Computed values

| compound | space group | system | theory | density of states within about 0.2 eV of the Fermi level [states/eV per atom] |
|---|---|---|---|---|
| HfTiSi (10$\bar{1}$0) | P$\bar{6}$2m, No. 189 | thickness t = 18.0 Å | HISS | 0.467 |
| Ru$_{3}$Pt$_{2}$Ni (11$\bar{2}$0) | P3m1, No. 156 | thickness t = 8.1 Å | PBEsol | 1.513 |